Q: What does r2SCAN meta-GGA give for C on Si's site next to interstitial H in 4H-SiC (space group P63mc) (4H polytype, charge +1, Cs symmetry, local vibrational mode: the 2nd highest of 6) (remark: may lie within the host's longitudinal optical band)?
A: The kinetic energy distribution (KED) fraction for the C atom in the defect is 0.42, the proportion of the vibrational mode's kinetic energy localised on the carbon neighbour with the greater share among the 2 at 1.53 Å from the defect's carbon is 0.12, the E$_{kin}$(atom)/E$_{kin}$(mode) for C at 1.53 Å from the defect C (smaller ratio of 2 such atoms) is 0.10, the fraction of the mode's kinetic energy on one C atom 1.54 Å from the defect C atom is 0.06, the kinetic energy distribution (KED) fraction for the H atom in the defect is 0.04 and the mode KE fraction on one C (1.09 Å from defect H) is 0.04.

Task: estimate the r2SCAN meta-GGA result for the B$_\text{Si}$ defect in β-trisilicon tetranitride (space group No. 176) (charge -1, Cs symmetry, local vibrational mode: the 2nd highest of 3, mostly of atoms other than the defect's B, in a phonon gap).
Answer: fraction of the mode's kinetic energy on an N atom 1.63 Å from the defect's B (larger fraction of 2 such atoms) 0.18, proportion of the vibrational mode's kinetic energy carried by an N neighbour 1.63 Å away from the B of the defect (lesser share of 2 such neighbours) 0.17, fraction of the mode's kinetic energy on one N atom 1.60 Å from the defect B atom 0.14, largest single-atom fractional contribution to the kinetic energy of the mode among 5 nearby silicon atoms 0.08, fraction of the mode's kinetic energy on one N atom 1.62 Å from the defect B atom 0.07 and fraction of the mode's kinetic energy on a nearby Si atom (2nd largest contribution among 5 such atoms) 0.07

Task: estimate the r2SCAN meta-GGA result for the H$_\text{i}$-C$_\text{i}$ complex in diamond cubic elemental silicon (charge +1, Cs symmetry, local vibrational mode: the 4th highest of 7).
Answer: kinetic energy distribution (KED) fraction for the C atom in the defect 0.63, mode KE fraction on one Si (1.80 Å from defect C) 0.28, kinetic energy distribution (KED) fraction for the H atom in the defect 0.08 and angle of the mode eigenvector to a ⟨100⟩ axis at the defect's carbon atom 9 °

Q: What does r2SCAN meta-GGA give for the N$_\text{i}$-H$_\text{i}$ complex in wurtzite gallium mononitride (charge +1, C1 symmetry, local vibrational mode: the 3rd highest of 7, mainly a stretch of N-N)?
A: The kinetic energy distribution (KED) fraction for the N atom in the defect is 0.51, the normalised kinetic energy distribution (KED) weight in the mode for a neighbouring N atom 1.34 Å away from the defect's N is 0.48 and the tilt of the defect N atom's oscillation direction away from the c-axis is 58 °.

Q: What does r2SCAN meta-GGA give for the O$_\text{i}$-F$_\text{i}$ complex in zinc-blende Si$_{0.5}$Ge$_{0.5}$ (an ordered alloy, charge -1, Cs symmetry, local vibrational mode: the 3rd highest of 7 found about its light atoms, mainly a stretch of Si-F) (remark: the defect has a further local mode, which wasn't calculated)?
A: The kinetic energy distribution (KED) fraction for the F atom in the defect is 0.49, the mode KE fraction on one Si (1.63 Å from defect O) is 0.29, the kinetic energy distribution (KED) fraction for the O atom in the defect is 0.04 and the angle of the mode eigenvector to a ⟨111⟩ axis at the defect's fluorine atom is 3 °.

Task: estimate the r2SCAN meta-GGA result for interstitial N in C (space group Fd-3m) (charge +1, C2 but nearly C2v symmetry, local vibrational mode: the 2nd highest of 3, mostly of atoms other than the defect's N).
Answer: mode KE fraction on one C (1.25 Å from defect N) 0.50, fractional contribution of a nearby carbon atom to the kinetic energy of the mode (greater of 2 such contributions) 0.24 and modal KE fraction (nearby C, lower value of 2) 0.21

Q: What does r2SCAN meta-GGA give for the N$_\text{O}$-N$_\text{O}$ complex in InGaZnO$_{4}$ (indium gallium zinc oxide) (space group No. 10) (Ga and Zn ordered in rows, charge +2, C1 symmetry, local vibrational mode: the only one, mainly a stretch of N-N) (remark: the ground state's spin is unsure)?
A: The fraction of the mode's kinetic energy on the other of the two defect N atoms is 0.51 and the kinetic energy distribution (KED) fraction for one of the two N atoms in the defect is 0.49.

Q: What does r2SCAN meta-GGA give for the H$_\text{i}$-C$_\text{P}$ complex in ZB indium monophosphide (charge 0, C3v symmetry, local vibrational mode: the 3rd highest of 4, 2-fold degenerate)?
A: The kinetic energy distribution (KED) fraction for the C atom in the defect is 0.71 and the kinetic energy distribution (KED) fraction for the H atom in the defect is 0.23.